First-principles data

Ga7AlAs8 (F-43m) by r²SCAN → implicit (volume expansion) part of the temperature derivative of the energy gap at 300 K -0.13 meV/K, lattice expansion contribution to the zero-point renormalization of the band gap -31 meV, band gap shift at 300 K due to zero-point and thermal lattice expansion -52 meV
PrAsO4 (I41/a), at 300 K by r²SCAN → wavenumber below which vibrational modes carry 50% of the heat current 71 cm⁻¹, wavenumber below which vibrational modes carry 90% of the heat current 181 cm⁻¹
Ag2 As1 In1 S4 (P1) by r²SCAN → maximum TSM electromechanical coupling k² 42.2 %, highest e$_{31}$,f under substrate clamping 1.72 C m⁻², energy harvesting figure of merit in the optimum orientation 13.0 GPa
O6 Sn1 Sr2 Zr1 (P2$_1$/c) by r²SCAN → square root of the a-axis mean-square displacement of Sn at 298 K 0.052 Å, rms displacement of Sn along the b axis at 298 K 0.052 Å, u$_{rms}$ of Sn along c at 298 K 0.052 Å, square root of the a-axis mean-square displacement of O at 298 K 0.085 Å, rms displacement of O along the b axis at 298 K 0.090 Å, u$_{rms}$ of O along c at 298 K 0.086 Å
Nb2C (P-3m1), electrons by HSE06+SOC → maximum S²σ/τ at 300 K 15 ×10¹⁰ W/(m K² s), maximum S²σ/τ at 600 K 47 ×10¹⁰ W/(m K² s), maximum S²σ/τ at 900 K 84 ×10¹⁰ W/(m K² s)
Al3 B4 La1 O12 (R32) by r²SCAN → ΔE$_{hull}$ 0.0 meV/atom, cohesive energy of the solid 6.74 eV/atom, theoretical density 4.06 g/cc
GaBr2 (Pnna) by r2SCAN and r2SCAN+rVV10 → highest polar longitudinal optical phonon frequency 294 cm⁻¹
Y2HfN3 (P-3m1) by PBEsol+SOC → superconducting transition temperature for μ* = 0.10 0.76 K, superconducting transition temperature for μ* = 0.16 0.00 K
Cd5 S1 Te4 (R3m) by r2SCAN+rVV10 (remark: without LO-TO splitting) → maximum zone-center phonon frequency (no LO-TO splitting) 271 cm⁻¹
lead zirconate titanate 50/50 (Pb$_2$ZrTiO$_6$) (P4mm) by r²SCAN → volume 13.7 Å³ per atom
Cs2 Po1 (Fm-3m) by r2SCAN+rVV10 → lattice vibrational free energy at 50 K 4 meV/atom, lattice vibrational free energy at 100 K -11 meV/atom, lattice vibrational free energy at 200 K -59 meV/atom, lattice vibrational free energy at 298 K -118 meV/atom, lattice vibrational free energy at 600 K -347 meV/atom, lattice vibrational free energy at 1000 K -711 meV/atom
CaRhF5 (C2/c) by HSE → electronic contribution to the dielectric constant 2.41, refractive index (RI) 1.55, birefringence Δn 0.041, below-bandgap Fresnel reflectance 0.047, electronic polarizability 7.91 Å³ per formula unit
Co(H2PO4)2·2H2O (P21/c) by r2SCAN+U+rVV10 → maximum phonon frequency 3408 cm⁻¹, maximum ω$_{LO}$(Γ) 3408 cm⁻¹, mean phonon frequency 930 cm⁻¹, T$_D$ derived from the average phonon frequency 1785 K, maximum phonon gap 1043 cm⁻¹, zero-point vibrational energy (ZPVE) 173.0 meV/atom
tetragonal lithium indate, free holes by HSE06+SOC → 900 K Seebeck coefficient when doped to 1e+18 carriers per cubic centimeter 810 μV K⁻¹, 900 K Seebeck coefficient when doped to 1e+19 carriers per cubic centimeter 612 μV K⁻¹, 900 K Seebeck coefficient when doped to 1e+20 carriers per cubic centimeter 415 μV K⁻¹, 900 K Seebeck coefficient when doped to 1e+21 carriers per cubic centimeter 228 μV K⁻¹
Sr2Ni(BO3)2 (C2/m), at 600 K by r2SCAN+U → median phonon mean free path for heat conduction 6.7 nm, median group velocity v$_g$ of the heat carriers 3.0 km s⁻¹, thermal-conductivity-weighted median phonon lifetime 2.1 ps
Li8 Nb1 O6 (P-1), T/K = 300 by r²SCAN → 50% thermal conductivity accumulation frequency at 100 nm grain size 99 cm⁻¹, 90% thermal conductivity accumulation frequency at 100 nm grain size 335 cm⁻¹